First-principles data

bixbyite In2O3 [Ia-3], Ga on In's site next to a vacancy of In, in its lowest form at each charge by r²SCAN (remark: not checked against measurements) → transition level above valence band (0/-1) 1.39 eV, pressure coefficient of the transition level's height above the valence band (0/-1) -13 meV/GPa, pressure coefficient of the transition level's depth below the conduction band (0/-1) 47 meV/GPa
4-cation-layer unsupported (101) slab of anatase TiO$_2$ (space group I41/amd), 2×1 surface cell, 39 Å², top and bottom faces each with 1 substitutions of 2 Cl for one O by one-shot HSE06 on r2SCAN+rVV10 orbitals and geometries (remark: not checked against measurements) → surface energy (mean of both faces, relative to the crystal and free HCl and H2O at 0 K) 0.28 J/m², energy change from the bare film (per O replaced by 2 Cl, taking up HCl and giving off H2O, negative if favorable) -0.704 eV, change in ionisation energy from the bare film (from the bulk band edge, mean of both faces) 1.05 eV